Calculated properties

OH-terminated α-cristobalite SiO$_2$(101), 4.9 single SiOH/nm², reaction O-Ga(NMe2)2* + H → O-Ga(NMe2)* + HNMe2 (ligand's removal by a hydrogen atom; following O-H* + Ga(NMe2)3 → O-Ga(NMe2)2* + HNMe2; the grafted Ga is bonded to one O and one OH of the surface), 1.63 nm² surface cell by transition-state theory on ωB97M-V//r2SCAN+rVV10 (remark: not checked against measurements; the saddle may be that of another motion) => log10 of the gas-surface reaction rate in s⁻¹ per free site at a reactant gas pressure of 1 Torr and 100 °C 2.7, log10 of the gas-surface reaction rate in s⁻¹ per free site at a reactant gas pressure of 1 Torr and 200 °C 3.3, log10 of the gas-surface reaction rate in s⁻¹ per free site at a reactant gas pressure of 1 Torr and 300 °C 3.7, log10 of the gas-surface reaction rate in s⁻¹ per free site at a reactant gas pressure of 1 Torr and 400 °C 3.9
H-covered Si(110) with one adatom bound to each topmost Si, etch step (*Si)(*SiH)2Si• + C2F6(g) → (*Si)(*SiH)2SiF + CF3(CF2)(g) (the dangling bond taking F from C2F6), 1.25 nm² surface cell by transition-state theory on r2SCAN+rVV10 (remark: this method missed its lab check on barriers; semilocal DFT tends to lower or remove radicals' barriers) => log₁₀[r(1 Torr, 25 °C)/s⁻¹] for reaction from the gas phase (r per free site) -13.1, log₁₀[r(1 Torr, 250 °C)/s⁻¹] for reaction from the gas phase (r per free site) -6.4, log₁₀[r(1 Torr, 600 °C)/s⁻¹] for reaction from the gas phase (r per free site) -2.7, log₁₀[k(25 °C)/s⁻¹] for reaction from the adsorbed complex -4.4, log₁₀[k(250 °C)/s⁻¹] for reaction from the adsorbed complex 3.1
H-covered Ge(110) with one adatom bound to each topmost Ge, etch step (*Ge)(*GeH)2Ge(CH3) + HF(g) → (*Ge)(*GeH)GeF(CH3) + *GeH2 (HF breaking the Ge-Ge chain bond), 1.36 nm² surface cell by transition-state theory on HSE06-D3(BJ)//r2SCAN+rVV10 with a ωB97M-V cluster correction (remark: r2SCAN+rVV10 missed its lab check on barriers) => log₁₀[r(1 Torr, 25 °C)/s⁻¹] for reaction from the gas phase (r per free site) -32.8, log₁₀[r(1 Torr, 250 °C)/s⁻¹] for reaction from the gas phase (r per free site) -17.4, log₁₀[r(1 Torr, 600 °C)/s⁻¹] for reaction from the gas phase (r per free site) -9.1, log₁₀[k(25 °C)/s⁻¹] for reaction from the adsorbed complex -25.9
β-Si$_3$N$_4$(0001) with 6.0 × 10¹⁴ F/cm² and 6.0 × 10¹⁴ NH/cm², etch step (*N)SiF3 + CH3F(g) → *N(CH3) + SiF4(g) (CH3F breaking the last Si-N back bond; once the site has reacted with 2 HF), 1.50 nm² surface cell by transition-state theory on r2SCAN+rVV10 (remark: this method missed its lab check on barriers) => log₁₀[r(1 Torr, 25 °C)/s⁻¹] for reaction from the gas phase (r per free site) -43.9, log₁₀[r(1 Torr, 250 °C)/s⁻¹] for reaction from the gas phase (r per free site) -24.5, log₁₀[r(1 Torr, 600 °C)/s⁻¹] for reaction from the gas phase (r per free site) -13.9, log₁₀[k(25 °C)/s⁻¹] for reaction from the adsorbed complex -40.6, log₁₀[k(250 °C)/s⁻¹] for reaction from the adsorbed complex -18.5, log₁₀[k(600 °C)/s⁻¹] for reaction from the adsorbed complex -6.7
H-covered 3C-SiC(001)-2×1, reaction SiHCl(g) + H* → SiH2Cl* (insertion in a surface bond) at a surface Si atom, 1.52 nm² cell by transition-state theory on HSE06-D3(BJ)//r2SCAN+rVV10 (remark: not checked against measurements) => log10 of the gas-surface reaction rate in s⁻¹ per free site at a reactant gas pressure of 1 Torr and 1100 °C 4.2, log10 of the gas-surface reaction rate in s⁻¹ per free site at a reactant gas pressure of 1 Torr and 1350 °C 3.9, log10 of the gas-surface reaction rate in s⁻¹ per free site at a reactant gas pressure of 1 Torr and 1600 °C 3.7, lg(k/s⁻¹), adsorbed state → TS, at 1100 °C 12.0, lg(k/s⁻¹), adsorbed state → TS, at 1350 °C 12.1, lg(k/s⁻¹), adsorbed state → TS, at 1600 °C 12.2